Computed values

crystal & space group & theory & result \\
\hline
Cs2CrMoCl6 & P-1, no. 2 & r2SCAN+U & ρ 3.43 g cm⁻³; E_compound − E_competing phases 64 meV/atom \\
Cs4CuO4 & P-1, no. 2 & r²SCAN & ρ 4.94 g cm⁻³; E_compound − E_competing phases 63 meV/atom; cohesive energy 3.09 eV per atom \\
CaRh2Al2 & P-3m1, no. 164 & PBE & ρ 4.99 g cm⁻³; E_compound − E_competing phases 382 meV/atom; cohesive energy 4.52 eV per atom; DOS at E_F 0.45 per eV per atom \\
U3Rh2AuZn3 & P-62m, no. 189 & r²SCAN & ρ 12.46 g cm⁻³; E_compound − E_competing phases 0 meV/atom; cohesive energy 4.35 eV per atom; DOS at E_F 0.78 per eV per atom \\
RuSbO4 & I41md & r²SCAN & ρ 7.04 g cm⁻³; cohesive energy 4.72 eV per atom \\
Rb4Pb2Ti3O7 & P-1, no. 2 & r2SCAN+rVV10 & ρ 4.74 g cm⁻³; E_compound − E_competing phases 35 meV/atom; cohesive energy 5.12 eV per atom \\
Cs2RbMnCl6 & P2_1/c, no. 14 & r2SCAN+rVV10 & ρ 3.25 g cm⁻³; E_compound − E_competing phases 32 meV/atom; cohesive energy 3.37 eV per atom \\
Fe3O5 & P-1, no. 2 & r2SCAN+U & ρ 4.99 g cm⁻³; E_compound − E_competing phases 88 meV/atom; DOS at E_F 0.01 per eV per atom \\